| Formula | System | Method | Remark | Initial-state C 1s binding-energy shift from the perfect crystal (one atom 1.5 Å from the defect's centre) [eV] | Initial-state C 1s binding-energy shift from the perfect crystal (one atom 2.2 Å from the defect's centre) [eV] | Initial-state C 1s binding-energy shift from the perfect crystal (mean over 2 atoms 2.3 Å from the defect's centre) [eV] | Initial-state C 1s binding-energy shift from the perfect crystal (one atom 3.0 Å from the defect's centre) [eV] |
|---|---|---|---|---|---|---|---|
| 4H-SiC | hydrogen–vacancy complex (H<sub>i</sub>–V<sub>Si</sub>), 4H polytype, -3 charge state, Si site with 4 C neighbors at 1.88–1.89 Å | r2SCAN meta-GGA | such values missed their lab check | -1.56 | -2.68 | -2.82 | -1.23 |